## MoCrSiGe (P21), (001) surface, 9.7 Å film
DFT (PBEsol) results
net magnetic moment μ: 0.3 Bohr magnetons per atom